First-principles data

With LAK on r2SCAN geometries, we obtain for an O atom (bonded to 1 In, 1 Ga and 2 Zn; 2.84 Å from the defect) at interstitial H (charge -1; as H on metal; nearest metals Zn at 1.7 Å, In at 1.9 Å, Zn at 2.3 Å, Zn at 2.9 Å and Ga at 3.1 Å) in amorphous phase of In-Ga-Zn-O with 1:1:2 cation stoichiometry (remark: such values missed their lab check; a learned potential made the glass; usually not the lowest form at this charge; includes a lasting rearrangement of the glass) a quadrupole coupling C_Q of ¹⁷O of 2.69 MHz.
Calculations on an O atom (bonded to 3 In and 1 Ga; 3.18 Å from the defect) at interstitial H (charge -1; as a hydroxyl; nearest metals Zn at 2.5 Å, Zn at 2.6 Å, In at 2.6 Å, In at 2.8 Å and Ga at 2.9 Å) in amorphous InGaZnO4 (a-InGaZnO4) with LAK on r2SCAN geometries (remark: such values missed their lab check; a learned potential made the glass; metals trap two of the electrons, and in HSE06 such forms are almost never as stable as charge +1; includes a lasting rearrangement of the glass; the sign means little, as η is near 1) yield a quadrupole coupling C_Q of ¹⁷O of 2.10 MHz.
Calculations on an O atom (bonded to 3 In; to 4 In without the defect; 2.96 Å from the defect) at interstitial H (charge -1; as H on metal; nearest metals In at 1.8 Å, In at 2.0 Å, Ga at 2.4 Å, In at 2.9 Å and In at 3.5 Å) in amorphous In-Ga oxide (In:Ga = 3:1) with DFT (r2SCAN) (remark: such values missed their lab check; a learned potential made the glass; usually not the lowest form at this charge; includes a lasting rearrangement of the glass; the sign means little, as η is near 1) yield a quadrupole coupling C_Q of ¹⁷O of -2.42 MHz and a field-gradient asymmetry η of 0.98.
With LAK on r2SCAN geometries, we obtain for an O atom (neighbours Ga at 1.79 Å (which has 4 O), Ga at 2.00 Å (5 O), In at 2.13 Å (5 O); 2.48 Å from the defect) at interstitial H (charge -1; as H on metal; nearest metals Ga at 1.8 Å, In at 2.0 Å, Ga at 2.8 Å, Ga at 3.0 Å and Ga at 3.2 Å) in amorphous In-Ga-Zn oxide (In:Ga:Zn = 2:3:1) (remark: such values missed their lab check; a learned potential made the glass; usually not the lowest form at this charge; the sign means little, as η is near 1) a quadrupole coupling C_Q of ¹⁷O of -3.79 MHz and a field-gradient asymmetry η of 0.92.